DFT results

formula & symmetry & system & method & result \\
\hline
NbRh & Pmma, No. 51 & Au dopant on a Rh site (AuRh) (site 1 of 2), 1 in 12 & r2SCAN+SOC & density of states within about 0.4 eV of the Fermi energy 0.821 states/eV per atom \\
Pb4SnSTe4 & C2/m, No. 12 & neutral interstitial Sn (Sn_{i}), 30-atom cell & PBEsol & computed width of the largest electronic gap close to E_F 0.329 eV; computed E_gap (HOMO-LUMO) 0.000 eV \\